DFT results

Compound & System & Theory & Remark & Result \\
\hline
gas-phase reaction NH3 + cyclo[OSiH2OSiH2] → NH2SiH2OSiH2OH & second reactant: a molecular model of a siloxane ring of two Si; surface modeled: silica & transition-state theory with Eckart tunneling on ωB97M-V//ωB97X-D3(BJ) & not checked against measurements & log10 of the reaction probability per collision (100 °C, high-pressure limit) -9.7; log10 of the reaction probability per collision (200 °C, high-pressure limit) -8.5; log10 of the reaction probability per collision (300 °C, high-pressure limit) -7.6; log10 of the reaction probability per collision (400 °C, high-pressure limit) -7.0 \\
amorphous SiO$_2$ film surface with an areal OH density of 4.1/nm² & reaction [C4H9O3P]H* + HfCp(NMe2)3 → [C4H9O3P]Hf(C5H5)(NMe2)2* + HNMe2 (HfCp(NMe2)3 = (cyclopentadienyl)tris(dimethylamido)hafnium) at a full inhibitor layer of butylphosphonic acid (bound by BuPO3H2 + OH* → PC4H10O3* + H2O; 3.4 per nm²), less one molecule per cell,, 1.45 nm² periodic slab, gas held at 10 Pa & transition-state theory on ωB97M-V//r2SCAN+rVV10 & not checked against measurements; an upper limit; one patch of a glass that a learned potential made; the slab has a lower form; with estimated vibrations & log10 of the reaction probability per collision (250 °C) 0.0 \\
hydroxylated ($\bar{1}$11) surface of monoclinic ZrO$_2$, with 4.5 bridging OH groups per nm² & reaction OH* + BuSH → SBu* + H2O (BuSH = butanethiol), 1.33 nm² periodic slab, gas held at 10 Pa & transition-state theory on rev-vdW-DF2//r2SCAN+rVV10 & this method missed its lab check on sticking probabilities; no saddle was found & log10 of the reaction probability per collision (250 °C) -1.2 \\
homogeneous gas reaction in which MoCl$_4$ and Zn(C$_2$H$_5$)$_2$ swap ligands to yield Mo(C$_2$H$_5$)Cl$_3$ and Zn(C$_2$H$_5$)Cl & - & transition-state theory with Eckart tunneling on ωB97M-V//ωB97X-D3(BJ) & not checked against measurements; a lower saddle may exist; overstated, as the saddle lies below the reactants & log10 of the reaction probability per collision (100 °C, high-pressure limit) -5.0; log10 of the reaction probability per collision (200 °C, high-pressure limit) -5.2; log10 of the reaction probability per collision (300 °C, high-pressure limit) -5.3; log10 of the reaction probability per collision (400 °C, high-pressure limit) -5.4 \\
homogeneous gas reaction in which RhF$_6$ and Al(CH$_3$)$_3$ swap ligands to yield Rh(CH$_3$)F$_5$ and Al(CH$_3$)$_2$F & - & transition-state theory with Eckart tunneling on ωB97M-V//ωB97X-D3(BJ) & not checked against measurements; in ωB97M-V at 300 °C it's limited by collisions, so only an upper bound; one step's saddle wasn't found in DFT; overstated, as the saddle lies below the reactants; the pair may be trapped as a complex & log10 of the reaction probability per collision (100 °C, high-pressure limit) 0.0; log10 of the reaction probability per collision (200 °C, high-pressure limit) 0.0; log10 of the reaction probability per collision (300 °C, high-pressure limit) 0.0; log10 of the reaction probability per collision (400 °C, high-pressure limit) 0.0 \\
clean tungsten (110) surface & reaction MeSO3H → O3SMe* + H* (by O-H scission; MeSO3H = methanesulfonic acid), 1.13 nm² periodic slab, gas held at 10 Pa & transition-state theory on optB88-vdW//r2SCAN+rVV10 & r2SCAN+rVV10 missed its lab check on sticking probabilities; a lower, reacted state exists; an upper limit; no saddle was found & log10 of the reaction probability per collision (250 °C) 0.0 \\
gas-phase protolysis Ir(MeCp)(chd) + N2H4 → Ir(NH2NH)(chd) + MeCpH & MeCpH: 1-methylcyclopentadiene, chd: 1,3-cyclohexadiene & transition-state theory with Eckart tunneling on ωB97M-V//ωB97X-D3(BJ) & this method missed its lab check on rates & log10 of the reaction probability per collision (100 °C, high-pressure limit) -28.1; log10 of the reaction probability per collision (200 °C, high-pressure limit) -23.5; log10 of the reaction probability per collision (300 °C, high-pressure limit) -20.4; log10 of the reaction probability per collision (400 °C, high-pressure limit) -18.2 \\
VOCl$_3$ + Si$_2$H$_6$ → VO(SiH$_3$)Cl$_2$ + SiH$_3$Cl (silylation, gas phase) & - & transition-state theory with Eckart tunneling on ωB97M-V//ωB97X-D3(BJ) & not checked against measurements & log10 of the reaction probability per collision (100 °C, high-pressure limit) -24.2; log10 of the reaction probability per collision (200 °C, high-pressure limit) -20.2; log10 of the reaction probability per collision (300 °C, high-pressure limit) -17.6; log10 of the reaction probability per collision (400 °C, high-pressure limit) -15.8 \\
bare Mo(110) & reaction Mo(PhEt)2 → C16H19Mo* + H* (by C-H scission; Mo(PhEt)2 = bis(ethylbenzene)molybdenum) at a full inhibitor layer of pyridine (bound by pyridine → C5H4N* + ½ H2; 4.6 per nm²), 1.54 nm² cell, gas at 10 Pa & transition-state theory on rev-vdW-DF2//r2SCAN+rVV10 & not checked against measurements; a structure isn't fully relaxed; with estimated vibrations & log10 of the reaction probability per collision (250 °C) -16.5 \\
clean ruthenium (0001) surface & reaction SiH3(NiPr2) → SiH2(NiPr2)* + H* (SiH3(NiPr2) = (diisopropylamino)silane) at a full inhibitor layer of aniline (bound by aniline → C6H6N* + ½ H2; 1.9 per nm²), less one molecule per cell,, 1.57 nm² periodic slab, gas held at 10 Pa & transition-state theory on rev-vdW-DF2//r2SCAN+rVV10 & not checked against measurements; an upper limit; with estimated vibrations & log10 of the reaction probability per collision (250 °C) 0.0 \\
wurtzite CoO(0001) with 5.7 bridging OH per nm² (a model of cobalt's native oxide) & reaction [C4H9S]* + MoCl5 → Cl* + [C4H9S]MoCl4 at a full inhibitor layer of butanethiol (bound by BuSH + OH* → C4H9S* + H2O; 5.7 per nm²), less one molecule per cell,, 1.40 nm² cell, gas at 10 Pa & transition-state theory on optB88-vdW//r2SCAN+rVV10 & not checked against measurements; from a constrained structure, not a true saddle; its electronic state is in doubt; the top may be a constrained point on the way into the layer; this method nearly closes the oxide's gap; with estimated vibrations & log10 of the reaction probability per collision (400 °C) -7.0 \\
SiHCl$_3$ + SiF$_2$ → SiHF$_2$SiCl$_3$ (insertion, gas phase) & - & transition-state theory with Eckart tunneling on ωB97M-V//ωB97X-D3(BJ) & this method missed its lab check on rates; may be far slower at low pressure & log10 of the reaction probability per collision (100 °C, high-pressure limit) -23.4; log10 of the reaction probability per collision (200 °C, high-pressure limit) -19.5; log10 of the reaction probability per collision (300 °C, high-pressure limit) -17.0; log10 of the reaction probability per collision (400 °C, high-pressure limit) -15.2 \\
bare TiN(100) slab & reaction [C2H5O]* + MoOCl4 → Cl* + [C2H5O]MoOCl3 at a full inhibitor layer of ethanol (bound by EtOH → C2H5O* + ½ H2; 6.7 per nm²), 1.78 nm² periodic slab, gas held at 10 Pa & transition-state theory on rev-vdW-DF2//r2SCAN+rVV10 & not checked against measurements; each molecule is taken to wait as the bound ion; from a constrained structure, not a true saddle; with estimated vibrations & log10 of the reaction probability per collision (400 °C) -13.2 \\
non-crystalline Si$_3$N$_4$ with 4.3 surface NH$_2$ and 4.3 surface NH per square nanometer & reaction N-H* + TiBr4 → N-TiBr3* + HBr, 1.16 nm² periodic slab, gas held at 10 Pa & transition-state theory on r2SCAN+rVV10 & this method missed its lab check on sticking probabilities; its edge-sharing tetrahedra may be unusually reactive; one patch of a glass that a learned potential made; the saddle may be that of another motion; the slab has a lower form & log10 of the reaction probability per collision (250 °C) -0.3 \\
amorphous HfO2 with 6.7 OH per nm² & reaction OH* + Hthd → thd* + H2O (Hthd = 2,2,6,6-tetramethyl-3,5-heptanedione (enol)), 2.39 nm² cell, gas at 10 Pa & transition-state theory on ωB97M-V//r2SCAN+rVV10 & r2SCAN+rVV10 missed its lab check on sticking probabilities; no saddle was found; one patch of a glass that a learned potential made; with estimated vibrations & log10 of the reaction probability per collision (250 °C) 0.0 \\
oxo-transfer reaction WOF$_4$ + CO → WF$_4$ + CO$_2$ in the gas phase & - & transition-state theory with Eckart tunneling on ωB97M-V//ωB97X-D3(BJ) & this method missed its lab check on rates; part of the path wasn't followed, so the barrier may be higher; a far lower saddle may exist & log10 of the reaction probability per collision (100 °C, high-pressure limit) -29.2; log10 of the reaction probability per collision (200 °C, high-pressure limit) -24.0; log10 of the reaction probability per collision (300 °C, high-pressure limit) -20.6; log10 of the reaction probability per collision (400 °C, high-pressure limit) -18.1 \\